crystal; space group; case; theory; remark; result
ZrSiO4; I41/amd; N on O's site, in its lowest form at each charge; DFT (r2SCAN); "the supercell may bias an open shell's anisotropy; not checked against measurements"; "lowest eigenvalue of the elastic dipole tensor in charge state 0 (positive for lattice expansion) 1.3 eV; P2 (q = 0), elastic dipole tensor eigenvalue with P1 ≤ P2 ≤ P3 (positive for expansion) 3.4 eV; largest principal value of the elastic dipole tensor in charge state 0 (positive for lattice expansion) 6.6 eV"
bare Ru(0001); -; "surface Ru atom (bonded to 9 Ru, and to N and Ta of the adsorbate; 0.2 Å above the adsorbate-free surface's top heavy atom) beside intact adsorbed Ta(NMe2)5, coverage 0.99 per nm²"; r2SCAN+rVV10; at best metastable, as a reacted form is lower; "smallest bonded Ru–Ru distance 2.69 Å; max. Ru-Ru bond distance 2.77 Å; interatomic distance of the Ru-N bond (substrate to adsorbate) 2.18 Å; interatomic distance of the Ru-Ta bond (substrate to adsorbate) 2.87 Å"
O-vacancy defect near the interface of an amorphous SiO2 film on amorphous InGaZnO4 (model #2); -; distance to interface 2 = 0.5 Å, in a-SiO2, nearest neighbors 1 × Si, 2 × Zn; hybrid DFT (HSE06); "one site in one model; shallow levels aren't counted; includes a wider rearrangement of the stack"; "stable charge state at the a-InGaZnO4 VBM 2 e; defect charge state with the Fermi level at the conduction band edge of amorphous InGaZnO4 0.00 e"
alpha-aluminum oxide; R-3c; palladium at the aluminum position (Pd_Al), total magnetic moment 1 μB for q = -2 and 0 μB for q = -3; HISS; such values missed their lab check; PL FWHM (0 K, hole capture, initial charge -3) 0.57 eV
amorphous SiO2 surface with an OH density of 4.1 nm⁻²; -; "tetrakis(dimethylamido)hafnium adsorbed on a full inhibitor layer of bis(dimethylamino)dimethylsilane (bound by SiMe2(NMe2)2 + H* → SiC4H12N* + C2H7N; 2.1 per nm²), cell footprint 1.45 nm², gas pressure set to 10 Pa"; transition-state theory on r2SCAN+rVV10; "not checked against measurements; one patch of a glass that a learned potential made; the slab has a lower form; with estimated vibrations"; log10 θ_mol,eq (fractional, non-reactive) at 250 °C -9.1
pristine platinum (111) substrate; -; "Ru atom (in C9H9O3Ru; bonded to 7 C, and to Pt of the surface) of the adsorbed product of the step Ru(dmbd)(CO)3 → C9H9O3Ru* + H* (Ru(dmbd)(CO)3 dissociates at a C-H bond of one of the diene's methyls; dmbd = 2,3-dimethylbutadiene), at a coverage of 0.94/nm²"; RPBE ΔSCF on r2SCAN+rVV10 geometries; "not checked against measurements; the program warned about the relaxation's electronic state; the product may have lower forms; less sure for a transition metal in a compound"; core-level Ru 3d5/2 binding-energy shift (relative to Ru bonded to 7 C in gaseous Ru(dmbd)(CO)3, after adding the adsorbate-free surface's work function) -1.17 eV
the reaction CHNH2* → CNH2* + H* on N/Ti-terminated TiN(100); -; -; harmonic transition-state theory on optB88-vdW//rev-vdW-DF2; the same calculation in rev-vdW-DF2 missed its lab check on barriers; "log₁₀ of the forward rate constant kf (s⁻¹) at 200 °C 1.2; log₁₀ of the forward rate constant kf (s⁻¹) at 300 °C 3.4; log₁₀ of the forward rate constant kf (s⁻¹) at 400 °C 4.9; log10 of the reverse rate constant in s⁻¹ at 300 °C, per site at unit coverages 11.7"
aluminum-doped tetragonal HfO2 (P42/nmc) with a dopant cation fraction of 6.25%, compensating oxygen vacancies at a site fraction of 1.56% and the dopants filling neighboring cation planes one by one along the polar phase's c direction; -; fully relaxed Hf30Al2O63 supercell; r2SCAN+rVV10; the tetragonal cell is distorted, and is tetragonal only on average; "density (ρ) 10.123 g/cc; effective frequency of the polar phonons 264 cm⁻¹"
gas-phase reaction Sr(nacnac)2 → Sr(nacnac) + nacnac; -; nacnac: N,N'-dimethyl-2,4-pentanediiminato; PBE0-D3(BJ); not checked against measurements; "enthalpy of bond dissociation at 298 K 375.4 kJ/mol; reaction entropy ΔSr (298 K, 1 bar) 201 J/(mol K)"
NbSiAs; P4/nmm; geometry optimized at the r²SCAN level; r2SCAN + Boltzmann transport with a constant relaxation time; "this method missed its lab check on Hall coefficients for a constant mean free path; the mean Hall coefficient's sign depends on the scattering that is assumed"; "initial slope dρ_H/dB of the ordinary Hall resistivity for B ∥ a at 295 K (negative if electron-like) -11.9 ×10⁻¹⁰ m³/C; 295 K low-field ordinary Hall coefficient (B along c, electrons negative, holes positive) -12.4 ×10⁻¹⁰ m³/C; directionally averaged low-field Hall coefficient R0 at T = 295 K -12.1 ×10⁻¹⁰ m³/C"
gas-phase reaction SiCl2(NMe2)2 → SiCl2(NMe2) + NMe2; -; -; r2SCAN-D4//PBE0-D3(BJ); not checked against measurements; enthalpy of bond dissociation at 298 K 369.7 kJ/mol
the gas-phase reaction RuO4 + HOSiH2OSiH2OH → RuO3(OSiH2OSiH2OH)(OH); -; "path: proton relay through the neighboring OH; second reactant: a molecular model of a pair of neighbouring silanols; surface modeled: silica"; ωB97M-V//ωB97X-D3(BJ); "not checked against measurements; the direct proton transfer may be lower"; activation enthalpy at 298 K relative to the separated reactants on the singlet surface 126.3 kJ/mol